a-Si₃N₄ slab terminated by NH₂ (4.3 nm⁻²) and NH (4.3 nm⁻²), reaction RuCpEt(CO)2 → Ru(C5H5)Et(CO)* + CO (RuCpEt(CO)2 = dicarbonyl(cyclopentadienyl)(ethyl)ruthenium) at a full inhibitor layer of acetic acid (bound by AcOH + NH2* → C2H3O2* + NH3; 4.3 per nm²), less one molecule per cell,, supercell area of 1.16 nm²
functional: r2SCAN+rVV10
remark: an unconfirmed saddle; one patch of a glass that a learned potential made; the slab has a lower form
reacting Ru-N distance at the transition state: 2.71 Å
reacting Ru-C distance at the transition state: 2.78 Å

amorphous TiO2 with 4.1 OH per nm², reaction [C6H6N]* + Ru(tmm)(CO)3 → [C6H6N]Ru(tmm)(CO)2* + CO (Ru(tmm)(CO)3 = tricarbonyl(trimethylenemethane)ruthenium) at a full inhibitor layer of aniline (bound by aniline + OH* → C6H6N* + H2O; 2.7 per nm²), 1.46 nm² cell
functional: r2SCAN+rVV10
remark: an unconfirmed saddle; one patch of a glass that a learned potential made
reacting Ru-N distance at the transition state: 2.81 Å
reacting Ru-C distance at the transition state: 2.71 Å

bare Ru(0001) slab, reaction [C5H5N]* + Ru(tmm)(CO)3 → [C5H5N]Ru(tmm)(CO)2* + CO (Ru(tmm)(CO)3 = tricarbonyl(trimethylenemethane)ruthenium) at a full inhibitor layer of pyridine (bound by pyridine → pyridine*; 2.5 per nm²), supercell area of 1.57 nm²
functional: r2SCAN+rVV10
remark: an unconfirmed saddle
reacting Ru-N distance at the transition state: 2.91 Å
reacting Ru-C distance at the transition state: 2.72 Å

bare Cu(111) slab, reaction [C6H4N3]* + Ru(tmm)(CO)3 → [C6H4N3]Ru(tmm)(CO)2* + CO (Ru(tmm)(CO)3 = tricarbonyl(trimethylenemethane)ruthenium) at a full inhibitor layer of benzotriazole (bound by benzotriazole → C6H4N3* + ½ H2; 4.7 per nm²), less one molecule per cell,, supercell area of 1.48 nm²
functional: r2SCAN+rVV10
reacting Ru-N distance at the transition state: 2.09 Å
reacting Ru-C distance at the transition state: 2.93 Å